Computed values

When V2CaO5 in P21/m, no. 11 is calculated with vdW-DF2 (remark: doubtful), the theoretical widest gap in the density of states around EF is 2.202 eV. We ran PBEsol on the (11-20) face of AuLaAs in P63/mmc, no. 194 (6.6 Å thick layer) and found that its work function φ is 3.67 eV. We ran HSE06 on a Si-on-P substitution (site 1 of 6) in GaIn2P3 in Cm, no. 8 (Si doping level: 16.7%) and found that its theoretical widest gap in the density of states around EF is 0.963 eV and its theoretical E_LUMO − E_HOMO is 0.000 eV. When the (110) surface of Pd5Ni in P4/mmm (3.8 Å film) is calculated with HISS, the theoretical bandgap energy is 0.00 eV. When NiY2P in Amm2, no. 38 is calculated with SevenNet-0 (machine-learned potential), the lowest q = 0 optical phonon frequency ν_opt (minus sign if imaginary) is 109.8 1/cm. When MgSc3In in Cmcm is calculated with vdW-DF3-opt1 (remark: doubtful: it includes the strain energy of another functional's geometry), the ΔHf is -0.25 eV/atom. We ran r2SCAN on the (1 0 0) face of Sn2Cu3Pd4 in C2/m, no. 12 (8.0 Å thick layer) (remark: doubtful) and found that its N(E) within ~0.2 eV of EF is 0.359 states/eV per atom. When Zr2AuB2 in Cmmm is calculated with r2SCAN, the unit-cell edge length a is 3.136 angstrom, the lattice parameter b is 13.41 angstrom and the c lattice constant is 3.398 angstrom. We ran r2SCAN on a neutral Ti vacancy (next to 8 Ni and 6 Ti) in Ti3MoNi2 in P4/mmm (24-atom cell, from the pure elements) and found that its energy of formation is 2.38 eV. When the (1 0 0) face of ordered Mg0.5Zn0.5O in Pmmn, no. 59 (9.0 Å thick layer) is calculated with PBEsol+U (remark: doubtful: it includes the strain energy of another functional's geometry), the surface energy per unit area is 1.93 J/m^2. When Zn2Cu7 in P-62m, no. 189 is calculated with HSE06, the N(E) within ~0.2 eV of EF is 0.190 states/eV per atom. We ran r2SCAN on W2Sc2C3 in C2/m, no. 12 and found that its ΔHf is -0.57 eV/atom. When the (1 1 0) face of InRh2Mg in Fm-3m, no. 225 (8.9 Å thick layer) is calculated with HSE06, the theoretical bandgap energy is 0.00 eV. When an Ir-on-vanadium substitution in vanadium aluminium carbide MAX phase in P63/mmc, no. 194 (1/16 substitution) is calculated with LDA, the N(E) within ~0.4 eV of EF is 0.587 states/eV per atom. We ran r2SCAN+SOC on the (1 0 0) face of AuPdPtTi in I-4m2, no. 119 (3.9 Å thick layer) and found that its work function φ is 5.10 eV. We ran PBEsol on Pd8Gd3LaCd4 in Pm-3m, no. 221 and found that its N(E) within ~0.4 eV of EF is 0.571 states/eV per atom, its spin polarisation in the vicinity of the Fermi level is -3.24 % and its maximum spin magnetic moment on a single atom is 6.819 μB. When Tl5Br4I in C2/m is calculated with HSE06, the theoretical Eg (direct) is 2.962 eV. We ran r2SCAN+SOC on a Pb-on-As substitution in ScBaAs in P4/nmm, no. 129 (1/8 substitution) and found that its ΔE_sub is 1.90 eV. We ran EAM (force field) on the (1 0 0) face of Ni6PdFe3 in P21/m, no. 11 (12.6 Å thick layer) and found that its surface energy per unit area is 1.84 J/m^2. When lanthanum yttrium sulfide in P21/m, no. 11 is calculated with PBEsol, the theoretical Eg (direct) is 0.705 eV. When ordered Sc3Cu2Al0.5In0.5 in I4/mmm, no. 139 is calculated with PET-OMat-S (machine-learned potential), the K0 is 80 GPa. We ran PBEsol+DMFT on the (10-10) face of AlCoTi in P-62m, no. 189 (8.0 Å thick layer) and found that its largest lasting magnetic moment of any d shell in the paramagnetic regime is 0.268 μB, its largest unscreened (instantaneous) d-shell local moment is 1.652 μB and its mass enhancement m*/m is 1.353. When VRbBr3 in P63/mmc, no. 194 is calculated with OFR2, the maximum spin magnetic moment on a single atom is 2.611 μB. Experiment gives VRbBr3 (P63/mmc) an ordered moment of 1.53 μB (for V, neutron diffraction). We ran PBEsol on a neutral interstitial Cu atom in SnAuSb in F-43m, no. 216 (24-atom supercell) and found that its N(E) within ~0.4 eV of EF is 0.364 states/eV per atom. We ran HSE06 on Ni3IrSi2 in Pmc21, no. 26 and found that its N(E) within ~0.4 eV of EF is 0.185 states/eV per atom. When a two-dimensional (2D) nanosheet of LaH2Cl in R-3m, no. 166 (layer count 3) is calculated with r2SCAN+D3(BJ), the directionally averaged hole effective mass (harmonic mean) is 0.346 m_e. We ran HSE06 on Zr substituting for Li in ferroelectric LiNbO3 in R3c (1 in 8) and found that its theoretical E_LUMO − E_HOMO is 0.000 eV. We ran MS1 on a (001)-oriented film of IrLaGe (~10 Å thick, indexed on the ordered crystal's axes, outermost La replaced by Y) and found that its N(E) within ~0.2 eV of EF is 0.499 states/eV per atom. When P substituting for N (next to 3 Ti and 3 Zr) in ZrTiV2N4 in R-3m (4.17% P) is calculated with r2SCAN (remark: doubtful: the cells may differ in a second way, such as a distortion that only some of them made, so their differences needn't come from the stated change), the unit-cell edge length a is 3.053 angstrom, the c lattice constant is 59.24 angstrom and the volume change per atom is 3.001 %. When a neutral O self-interstitial in sodalite-type zinc monoxide (24-atom supercell) is calculated with PBEsol, the strong-absorption onset (α = 10 μm⁻¹) is 2.919 eV, the reflectance R at λ = 589 nm is 12.15 %, the 589 nm refractive index is 2.020, the extinction coefficient at 589 nm is 0.277, the 193 nm refractive index is 1.910 and the extinction coefficient at 193 nm is 0.405. We ran r2SCAN on N substituting for O (site 1 of 2) in LiBC2O4F2 in Cmcm (1 in 16) and found that its total spin magnetic moment of the cell is 1 μB and its maximum spin magnetic moment on a single atom is 0.445 μB. We ran r2SCAN+SOC on Nb3Al4C6 in R-3m, no. 166 and found that its N(E) within ~0.4 eV of EF is 0.229 states/eV per atom.